In4SOTe4 (space group Imm2) by PBEsol (remark: doubtful: the cell and its end members may not have kept one structure) → energy of mixing from In2STe2 and In2OTe2 in the I41md structure 0.981 meV/atom